Simulation summary

Crystal  Symmetry  Theory  Elastic Debye temperature [K]
Nb3MoCN2  Immm  DFT-PBEsol  659.9
Pd₃Pt₂Zn₂  C2/m  DFT-PBEsol  275.8
InY₂Zn  P4/mmm  DFT-PBEsol  277.5
AlAuSSe  Cm  SG4  230.1